Computed values

Q: What does harmonic transition-state theory on rev-vdW-DF2 give for the reaction Ir(C2H4)2(Cp)* → Ir(C2H4)2* + (Cp)* on Ir(111) precovered with 1.9 (Cp) per nm² (1.61 nm² cell) (remark: this method missed its lab check on clean surfaces' barriers; the layer has a lower arrangement that the search missed; the path may rise further; only an estimate, as no saddle converged; may be too fast, as any rise to the separated fragments isn't counted)?
A: The log10 of the forward rate constant in s⁻¹ (200 °C) is 2.2, the log10 of the forward rate constant in s⁻¹ (300 °C) is 4.0 and the log10 of the forward rate constant in s⁻¹ (400 °C) is 5.2.

Q: What does harmonic transition-state theory on RPBE//rev-vdW-DF2 give for the reaction Si3H8* → SiH3SiH2SiH2* + H* on Si-terminated CoSi2(111) precovered with 2.7 Me-amd per nm² (1.49 nm² cell, Me-amd: N,N'-dimethylacetamidinate) (remark: the layer has a lower arrangement that the search missed; the reactant is unbound in this method, so this means little)?
A: The log10 of the forward rate constant in s⁻¹ (200 °C) is -5.4, the log10 of the forward rate constant in s⁻¹ (300 °C) is -2.5 and the log10 of the forward rate constant in s⁻¹ (400 °C) is -0.4.

Task: estimate the harmonic transition-state theory on rev-vdW-DF2 result for the reaction SiI$_{3}$CH$_{3}$* → CH$_{3}$* + SiI$_{3}$* on Mo/Si-terminated tetragonal MoSi$_{2}$(110) (remark: this method missed its lab check on barriers; a much lower path may exist).
Answer: log10 of the forward rate constant in s⁻¹ (200 °C) -5.3, log10 of the forward rate constant in s⁻¹ (300 °C) -2.0, log10 of the forward rate constant in s⁻¹ (400 °C) 0.3, log10 of the backward rate constant in s⁻¹ (300 °C, per site at unit coverages) 0.4 and log10 of the reaction probability per collision from the gas (300 °C) 0.0

Q: What does harmonic transition-state theory on optB88-vdW//rev-vdW-DF2 give for the reaction (CH3)2NNH2* → N(CH3)2* + NH2* on Ru(0001) precovered with 1.3 cod per nm² (1.59 nm² cell, cod: 1,5-cyclooctadiene) (remark: the same calculation in rev-vdW-DF2 missed its lab check on clean surfaces' barriers; may be too fast, as any rise to the separated fragments isn't counted)?
A: The log10 of the forward rate constant in s⁻¹ (200 °C) is 11.4, the log10 of the forward rate constant in s⁻¹ (300 °C) is 11.8 and the log10 of the forward rate constant in s⁻¹ (400 °C) is 12.0.

Q: What does harmonic transition-state theory on RPBE//rev-vdW-DF2 give for HCOOH* dissociation to HCOO* + H* on F/Rh(111) with 9.9 F atoms/nm² (slab cell with a surface area of 1.01 nm²) (remark: the barrier may be too high, as the path starts above the reactants' lowest state)?
A: The log10 of the forward rate constant in s⁻¹ (200 °C) is -6.0, the log10 of the forward rate constant in s⁻¹ (300 °C) is -2.8, the log10 of the forward rate constant in s⁻¹ (400 °C) is -0.4 and the log10 of the backward rate constant in s⁻¹ (300 °C, per site at unit coverages) is 3.8.

Task: estimate the harmonic transition-state theory on rev-vdW-DF2 result for the reaction Ti(N(CH3)2)3(Cp)* → Ti(CH3NCH2)(N(CH3)2)2(Cp)* + H* on Si-terminated C54-TiSi2(111) precovered with 17.6 Ti per nm² (slab cell with a surface area of 1.82 nm²) (remark: this method missed its lab check on clean surfaces' barriers; the program warned about an electronic state; an adsorbed state may be short-lived; may be too fast, as any rise to the separated fragments isn't counted).
Answer: log10 of the forward rate constant in s⁻¹ (200 °C) 10.7, log10 of the forward rate constant in s⁻¹ (300 °C) 11.0 and log10 of the forward rate constant in s⁻¹ (400 °C) 11.2

Task: estimate the harmonic transition-state theory on r2SCAN+rVV10//rev-vdW-DF2 result for the dissociation of adsorbed CHCHCCH into adsorbed C$_{2}$H$_{2}$ and CHC on the Al-terminated NiAl(100) surface (remark: the same calculation in rev-vdW-DF2 missed its lab check on barriers).
Answer: log10 of the forward rate constant in s⁻¹ (200 °C) -3.5, log10 of the forward rate constant in s⁻¹ (300 °C) -0.5, log10 of the forward rate constant in s⁻¹ (400 °C) 1.6 and log10 of the backward rate constant in s⁻¹ (300 °C, per site at unit coverages) 0.1

Task: estimate the harmonic transition-state theory on RPBE//rev-vdW-DF2 result for HCN(ads) → CN(ads) + H(ads) on HfSi(210) (Si termination, b < c < a setting).
Answer: log10 of the forward rate constant in s⁻¹ (200 °C) 7.0, log10 of the forward rate constant in s⁻¹ (300 °C) 8.2, log10 of the forward rate constant in s⁻¹ (400 °C) 9.0, log10 of the backward rate constant in s⁻¹ (300 °C, per site at unit coverages) 9.1 and log10 of the reaction probability per collision from the gas (300 °C) -0.9

Q: What does harmonic transition-state theory on rev-vdW-DF2 give for the reaction SiH3Cl* → SiH3* + Cl* on Ni/Si-terminated NiSi(111) precovered with 6.9 Cl per nm² (1.16 nm² cell) (remark: this method missed its lab check on clean surfaces' barriers; the surface itself rearranges; the layer rearranges into a higher form than its reference, and a lower one may exist; DFT didn't follow the whole path)?
A: The log10 of the forward rate constant in s⁻¹ (200 °C) is -5.6, the log10 of the forward rate constant in s⁻¹ (300 °C) is -2.9, the log10 of the forward rate constant in s⁻¹ (400 °C) is -1.0 and the log10 of the reaction probability per collision from the gas (300 °C, if the layer doesn't block it) is -15.4.

Task: estimate the harmonic transition-state theory on RPBE//rev-vdW-DF2 result for the elementary step CH$_{3}$CH$_{2}$I* → CH$_{3}$CHI* + H* on CH$_{2}$CHCHCH$_{2}$-covered Mo(110) with 1.8 preadsorbed CH$_{2}$CHCHCH$_{2}$ per nm² (slab cell with a surface area of 1.12 nm²) (remark: the layer has a lower arrangement that the search missed; only an estimate, as no saddle converged; may be too fast, as any rise to the separated fragments isn't counted; a reactant or product has no intact minimum; further bonds break past the saddle).
Answer: log10 of the forward rate constant in s⁻¹ (200 °C) 8.4, log10 of the forward rate constant in s⁻¹ (300 °C) 9.1 and log10 of the forward rate constant in s⁻¹ (400 °C) 9.7

Q: What does harmonic transition-state theory on optB88-vdW//rev-vdW-DF2 give for the reaction Si$_{2}$H$_{6}$* → 2 SiH$_{3}$* on Si-terminated NbSi$_{2}$(10$\bar{1}$2) precovered with 5.2 I per nm² (slab cell with a surface area of 1.53 nm²) (remark: the same calculation in rev-vdW-DF2 missed its lab check on clean surfaces' barriers; the surface itself rearranges; an adsorbed state may be short-lived; the layer rearranges into a higher form than its reference, and a lower one may exist; no saddle, and the path may rise further)?
A: The log10 of the forward rate constant in s⁻¹ (200 °C) is -7.3, the log10 of the forward rate constant in s⁻¹ (300 °C) is -4.3 and the log10 of the forward rate constant in s⁻¹ (400 °C) is -2.1.

Task: estimate the harmonic transition-state theory on rev-vdW-DF2 result for the reaction HCl* → Cl* + H* on Al/Cu-terminated θ-CuAl2(101) (remark: this method missed its lab check on barriers).
Answer: log10 of the forward rate constant in s⁻¹ (200 °C) 11.9, log10 of the forward rate constant in s⁻¹ (300 °C) 11.9, log10 of the forward rate constant in s⁻¹ (400 °C) 11.8, log10 of the backward rate constant in s⁻¹ (300 °C, per site at unit coverages) -0.4 and log10 of the reaction probability per collision from the gas (300 °C) -0.3

Task: estimate the harmonic transition-state theory on optB88-vdW//rev-vdW-DF2 result for the surface reaction COOH_ads → CO$_{2}$_ads + H_ads on HfN(100), Hf/N termination (remark: the same calculation in rev-vdW-DF2 missed its lab check on barriers).
Answer: log10 of the forward rate constant in s⁻¹ (200 °C) 3.6, log10 of the forward rate constant in s⁻¹ (300 °C) 5.2, log10 of the forward rate constant in s⁻¹ (400 °C) 6.3 and log10 of the backward rate constant in s⁻¹ (300 °C, per site at unit coverages) -2.1